crystal & case & theory & remark & result \\
\hline
the gas-phase reaction TiCl3(NH2) → TiCl3 + NH2 & - & ωB97M(2)//PBE0-D3(BJ) & not checked against measurements & bond dissociation enthalpy at 298 K 335.9 kJ/mol \\
the gas-phase reaction TeCl(OtBu) → TeCl + OtBu & - & ωB97M(2)//PBE0-D3(BJ) & not checked against measurements; spin-orbit coupling is treated only roughly & bond dissociation enthalpy at 298 K 235.8 kJ/mol \\
gas-phase reaction CHF3 → CF3 + H & - & r2SCAN-D4//PBE0-D3(BJ) & - & bond dissociation enthalpy at 298 K 419.9 kJ/mol \\
gas-phase reaction YCp3(AsH3) → YCp3 + AsH3 & - & CCSD(T)//PBE0-D3(BJ) & not checked against measurements & bond dissociation enthalpy at 298 K 41.0 kJ/mol \\
gas-phase reaction In(mmp)3 → In(mmp)2 + mmp & mmp: 1-methoxy-2-methyl-2-propoxo & ωB97M-V//PBE0-D3(BJ) & not checked against measurements & bond dissociation enthalpy at 298 K 368.3 kJ/mol; Gibbs energy of reaction at 298 K and 1 bar 300 kJ/mol; Gibbs energy of reaction at 500 K and 1 bar 252 kJ/mol; Gibbs energy of reaction at 700 K and 1 bar 204 kJ/mol \\
gas-phase reaction Ge(acac)2 → Ge(acac) + acac & acac: acetylacetonato & CCSD(T)//PBE0-D3(BJ) & not checked against measurements & bond dissociation enthalpy at 298 K 334.8 kJ/mol \\
gas-phase reaction InMe2F → InMe2 + F & - & r2SCAN-D4//PBE0-D3(BJ) & not checked against measurements & bond dissociation enthalpy at 298 K 503.5 kJ/mol \\
gas-phase reaction ZrCl3(NC4H8) → ZrCl3 + NC4H8 & NC4H8: pyrrolidino & ωB97M-V//PBE0-D3(BJ) & not checked against measurements & bond dissociation enthalpy at 298 K 366.1 kJ/mol; Gibbs energy of reaction at 298 K and 1 bar 316 kJ/mol; Gibbs energy of reaction at 500 K and 1 bar 279 kJ/mol; Gibbs energy of reaction at 700 K and 1 bar 242 kJ/mol \\
gas-phase reaction TaF4Br → TaF4 + Br & - & CCSD(T)//PBE0-D3(BJ) & - & bond dissociation enthalpy at 298 K 346.0 kJ/mol \\
the gas-phase reaction MoOF4 → MoF4 + O & - & ωB97M(2)//PBE0-D3(BJ) & not checked against measurements & bond dissociation enthalpy at 298 K 595.4 kJ/mol \\
gas-phase reaction GeCl3(NEtMe) → GeCl2(NEtMe) + Cl & - & CCSD(T)//PBE0-D3(BJ) & - & bond dissociation enthalpy at 298 K 371.8 kJ/mol \\
gas-phase reaction GaBr3(NCMe) → GaBr3 + MeCN & NCMe: acetonitrile & ωB97M-V//PBE0-D3(BJ) & this method missed its lab check & bond dissociation enthalpy at 298 K 76.4 kJ/mol; Gibbs energy of reaction at 298 K and 1 bar 35 kJ/mol; Gibbs energy of reaction at 500 K and 1 bar 4 kJ/mol; Gibbs energy of reaction at 700 K and 1 bar -26 kJ/mol \\
the gas-phase reaction Ir(hfac)(chd) → Ir(chd) + hfac & chd: 1,3-cyclohexadiene, hfac: hexafluoroacetylacetonato & ωB97M-V//PBE0-D3(BJ) & not checked against measurements & bond dissociation enthalpy at 298 K 532.5 kJ/mol; Gibbs energy of reaction at 298 K and 1 bar 464 kJ/mol; Gibbs energy of reaction at 500 K and 1 bar 415 kJ/mol; Gibbs energy of reaction at 700 K and 1 bar 367 kJ/mol \\
the gas-phase reaction Cr(OAc)3 → Cr(OAc)2 + OAc & - & ωB97M(2)//PBE0-D3(BJ) & not checked against measurements & bond dissociation enthalpy at 298 K 361.5 kJ/mol \\
the gas-phase reaction AlCl2(iPr-amd) → AlCl2 + iPr-amd & iPr-amd: N,N'-diisopropylacetamidinato & ωB97M-V//PBE0-D3(BJ) & not checked against measurements & bond dissociation enthalpy at 298 K 535.0 kJ/mol; Gibbs energy of reaction at 298 K and 1 bar 475 kJ/mol; Gibbs energy of reaction at 500 K and 1 bar 431 kJ/mol; Gibbs energy of reaction at 700 K and 1 bar 388 kJ/mol \\
the gas-phase reaction AlHCl2 → AlHCl + Cl & - & r2SCAN-D4//PBE0-D3(BJ) & not checked against measurements & bond dissociation enthalpy at 298 K 485.0 kJ/mol \\
gas-phase reaction SiH3Et → SiH3 + Et & - & PBE0-D3(BJ) & - & bond dissociation enthalpy at 298 K 338.1 kJ/mol; reaction entropy at 298 K and 1 bar 175 J/(mol K) \\
the gas-phase reaction RuCl2 → RuCl + Cl & - & ωB97M-V//PBE0-D3(BJ) & not checked against measurements; spin-orbit coupling is treated only roughly & bond dissociation enthalpy at 298 K 384.9 kJ/mol; Gibbs energy of reaction at 298 K and 1 bar 348 kJ/mol; Gibbs energy of reaction at 500 K and 1 bar 321 kJ/mol; Gibbs energy of reaction at 700 K and 1 bar 294 kJ/mol \\
the gas-phase reaction CoCp(C2H4)(CO) → CoCp(CO) + C2H4 & - & PBE0-D3(BJ) & this method missed its lab check & bond dissociation enthalpy at 298 K 91.0 kJ/mol; reaction entropy at 298 K and 1 bar 186 J/(mol K) \\
the gas-phase reaction WCl → W + Cl & - & r2SCAN-D4//PBE0-D3(BJ) & a ground state's spin is unsure & bond dissociation enthalpy at 298 K 409.9 kJ/mol \\
gas-phase reaction BCl3(AsH3) → BCl3 + AsH3 & - & PBE0-D3(BJ) & this method missed its lab check & bond dissociation enthalpy at 298 K 5.9 kJ/mol; reaction entropy at 298 K and 1 bar 142 J/(mol K) \\
gas-phase reaction TiCpEt3 → TiCpEt2 + Et & - & ωB97M-V//PBE0-D3(BJ) & - & bond dissociation enthalpy at 298 K 202.5 kJ/mol; Gibbs energy of reaction at 298 K and 1 bar 147 kJ/mol; Gibbs energy of reaction at 500 K and 1 bar 108 kJ/mol; Gibbs energy of reaction at 700 K and 1 bar 70 kJ/mol \\
gas-phase reaction InCl2(hfac) → InCl2 + hfac & hfac: hexafluoroacetylacetonato & ωB97M(2)//PBE0-D3(BJ) & not checked against measurements & bond dissociation enthalpy at 298 K 375.0 kJ/mol \\
the gas-phase reaction Pb(OiPr)2 → Pb(OiPr) + OiPr & - & PBE0-D3(BJ) & not checked against measurements & bond dissociation enthalpy at 298 K 264.8 kJ/mol; reaction entropy at 298 K and 1 bar 180 J/(mol K) \\